| Crystal | Symmetry | Case | Functional | Remark | Magnetic moment [μB/atom] |
|---|---|---|---|---|---|
| MnCoSn4 | - | thin film exposing the (100) face, ~10 Å thick | DFT-PBEsol | - | 0.54 |
| TaCo3 | No. 194 | (0001) facet, d_slab = 10.3 Å | HSE03 | - | 0.67 |
| Mg2CeSi2 | No. 123 | - | DFT-r2SCAN | - | 0.19 |
| Mg4NiO5 | No. 12 | (100) facet, d_slab = 8.6 Å | DFT-HSE06 | - | 0.20 |
| Cs2CuMnI2Cl4 | No. 69 | - | LDA+U | - | 0.40 |
| NiCu3 | No. 187 | (11-20) facet, d_slab = 7.5 Å | DFT (LDA) | - | 0.08 |
| Fe5Sb4 | I4/m | - | DFT-r2SCAN | - | 1.24 |
| Mn4GeS8 | No. 216 | (001) facet, d_slab = 13.9 Å | r2SCAN+rVV10 | - | 1.20 |
| Fe2Ir | C2/m | - | DFT-HSE06 | - | 2.37 |
| FeCo6Ga5 | No. 65 | (010) facet, d_slab = 18.1 Å | DFT-PBEsol | doubtful | 0.46 |
| ScHfCoZn | No. 99 | - | DFT-r2SCAN | - | 0.18 |
| Sc3Ir2Co | No. 65 | (010) facet, d_slab = 20.1 Å | DFT-r2SCAN | - | 0.12 |
| CoCuSn2 | No. 187 | (11-20) facet, d_slab = 10.0 Å | DFT-HSE06 | - | 0.41 |
| VMoFe2 | No. 123 | (110) facet, d_slab = 3.9 Å | DFT-PBEsol | doubtful | 0.28 |
| LaMnSbO6 | P312 | (11-20) surface, 10.2 Å film | r2SCAN+rVV10 | - | 0.33 |
| LiFeSi2O6 | No. 15 | (110) facet, d_slab = 12.6 Å | r2SCAN+rVV10 | not the ground state | 0.50 |
| VSnS2Se2 | No. 10 | 2D slab, 2 ML | DFT (LDA) | doubtful: the cells may differ in a second way, such as a distortion that only some of them made, so their differences needn't come from the stated change | 0.06 |
| CsRbNp2Cu2S6 | Amm2 | - | DFT (LDA) | - | 0.50 |
| Mg4MnPd5 | No. 123 | (110) facet, d_slab = 6.4 Å | HSE12s | not the ground state | 0.46 |
| MnFe3Co | No. 44 | (010) facet, d_slab = 7.0 Å | DFT-r2SCAN | doubtful: the result may owe much to the strain of another method's geometry | 2.69 |
| Ti2CoPd | No. 123 | (110) facet, d_slab = 4.0 Å | DFT-r2SCAN | doubtful | 0.25 |
| Mn2TiS4 | No. 12 | - | optB86b-vdW | - | 0.78 |
| TaNi3 | - | (0001) film, about 13 Å thick, with Co for the outermost Ni | DFT-HSE06 | - | 0.23 |
| ordered Co2FeSi0.25Ge0.75 | No. 221 | - | LAK | - | 1.50 |